{"formula": "Eu2RhSi3", "sg": "P6/mmm", "xc": "PBE+U", "V/N [A^3/atom]": 22.1}